Calculated properties

According to r2SCAN with HSE06 band edges, an interstitial Mn atom in zircon (ZrSiO4) (remark: a lower state may be missing) has a no-phonon line energy for hole trapping by the defect in charge state +1 of 3.96 eV, a dFC (hole capture, initial charge state +1) of 0.84 eV, an average phonon energy for hole capture in charge state +1 of 73 meV, a S (Huang–Rhys, lower bound) for h⁺ capture at q = +1 of 11.6, a ΔEb (classical, nonradiative hole capture, q = +1) of 2.88 eV and an emission linewidth at 300 K for hole capture by the +1 charge state of 0.62 eV. At the r2SCAN with HSE06 band edges level, Al-site Mo in ordered AlSb0.125As0.875 [F-43m, cubic] (ordered alloy, 16e Wyckoff site, mixed As3Sb1 coordination shell, average bond length 2.49 Å) shows a no-phonon line energy for hole trapping by the defect in charge state 0 of 1.13 eV, a dFC (hole capture, initial charge state 0) of 0.21 eV, an average phonon energy for hole capture in charge state 0 of 27 meV, a S (Huang–Rhys, lower bound) for h⁺ capture at q = 0 of 7.9, a ΔEb (classical, nonradiative hole capture, q = 0) of 0.97 eV and an emission linewidth at 300 K for hole capture by the 0 charge state of 0.26 eV. At the r2SCAN with HSE06 band edges level, interstitial N in zinc-blende ZnS [F-43m] (remark: a lower state may be missing) shows a no-phonon line energy for electron trapping by the defect in charge state +1 of 2.18 eV, a lattice relaxation energy for electron capture by the +1 charge state of 0.61 eV, a mean phonon energy ħω for electron capture at q = +1 of 61 meV, a classical barrier for nonradiative electron capture in the +1 charge state of 1.00 eV and a luminescence band width at 300 K for capture of an electron by the defect with charge +1 of 0.50 eV. According to r2SCAN with HSE06 band edges + a polaron self-interaction correction, K on Cd's site in zinc-blende CdS [F-43m] (remark: a charge may not be stable; this method missed its lab check on levels) has a no-phonon line energy for electron trapping by the defect in charge state 0 of 1.38 eV, a lattice relaxation energy for electron capture by the 0 charge state of 0.49 eV, a mean phonon energy ħω for electron capture at q = 0 of 19 meV, a classical barrier for nonradiative electron capture in the 0 charge state of 0.40 eV and a luminescence band width at 300 K for capture of an electron by the defect with charge 0 of 0.38 eV. According to r2SCAN with HSE06 band edges, Pd on Hf's site in HfZrO4 [P21] (an ordered alloy) has a no-phonon line energy for hole trapping by the defect in charge state -2 of 2.89 eV, a dFC (hole capture, initial charge state -2) of 1.16 eV, an average phonon energy for hole capture in charge state -2 of 38 meV, a S (Huang–Rhys, lower bound) for h⁺ capture at q = -2 of 30.2, a ΔEb (classical, nonradiative hole capture, q = -2) of 0.65 eV and an emission linewidth at 300 K for hole capture by the -2 charge state of 0.63 eV. According to DD-RSH-CAM, Bi on Al's site in alpha-AlF3 [R-3c] has a no-phonon line energy for electron trapping by the defect in charge state +1 of 9.95 eV, a lattice relaxation energy for electron capture by the +1 charge state of 2.10 eV, a mean phonon energy ħω for electron capture at q = +1 of 89 meV, a lower bound on the electron–phonon coupling strength (Huang–Rhys S) for electron capture at defect charge +1 of 23.5, a classical barrier for nonradiative electron capture in the +1 charge state of 7.32 eV and a peak photon energy emitted if electron capture by the +1 charge state is radiative of 7.84 eV. At the r2SCAN with HSE06 band edges level, Ta-site Au in orthorhombic Ta3N5 (8f Wyckoff site, 6 N neighbours, mean distance 2.09 Å) shows a no-phonon line energy for hole trapping by the defect in charge state -2 of 1.20 eV. According to HSE, Ga-site Rh in ordered Ga0.75Al0.25P [P-43m, cubic] (atomically ordered alloy) (remark: a lower state may be missing) has a no-phonon line energy for electron trapping by the defect in charge state +1 of 1.75 eV, a lattice relaxation energy for electron capture by the +1 charge state of 0.25 eV, a mean phonon energy ħω for electron capture at q = +1 of 28 meV, a lower bound on the electron–phonon coupling strength (Huang–Rhys S) for electron capture at defect charge +1 of 8.6, a classical barrier for nonradiative electron capture in the +1 charge state of 2.30 eV and a peak photon energy emitted if electron capture by the +1 charge state is radiative of 1.50 eV. At the DD-RSH-CAM level, As on Te's site in Mg3CdTe4 [P-43m] (an ordered alloy) (remark: a charge may not be stable; this method missed its lab check on levels) shows a no-phonon line energy for electron trapping by the defect in charge state 0 of 2.44 eV, a lattice relaxation energy for electron capture by the 0 charge state of 0.45 eV, a mean phonon energy ħω for electron capture at q = 0 of 25 meV, a lower bound on the electron–phonon coupling strength (Huang–Rhys S) for electron capture at defect charge 0 of 18.1, a classical barrier for nonradiative electron capture in the 0 charge state of 2.19 eV and a peak photon energy emitted if electron capture by the 0 charge state is radiative of 1.99 eV. According to DD-RSH-CAM, Ge-site W in ordered GeSe0.25S0.75 [P-1, triclinic] (ordered compound, not a random alloy, Wyckoff site 2i, 3 × S at d_avg = 2.44 Å) has a no-phonon line energy for hole trapping by the defect in charge state 0 of 0.80 eV, a dFC (hole capture, initial charge state 0) of 0.31 eV, an average phonon energy for hole capture in charge state 0 of 25 meV, a S (Huang–Rhys, lower bound) for h⁺ capture at q = 0 of 12.3, a ΔEb (classical, nonradiative hole capture, q = 0) of 0.19 eV and a free-to-bound emission peak (radiative hole capture, initial q = 0) of 0.49 eV. According to DD-RSH-CAM, Al-site Pd in luzonite Ga0.75Al0.25As [P-43m, cubic] (atomically ordered alloy) has a no-phonon line energy for electron trapping by the defect in charge state 0 of 1.18 eV. According to HSE, Ti-site Ir in tetragonal perovskite PbTiO3 has a no-phonon line energy for electron trapping by the defect in charge state 0 of 1.74 eV, a lattice relaxation energy for electron capture by the 0 charge state of 0.82 eV, a mean phonon energy ħω for electron capture at q = 0 of 71 meV, a classical barrier for nonradiative electron capture in the 0 charge state of 0.26 eV, a peak photon energy emitted if electron capture by the 0 charge state is radiative of 0.92 eV and a luminescence band width at 300 K for capture of an electron by the defect with charge 0 of 0.60 eV.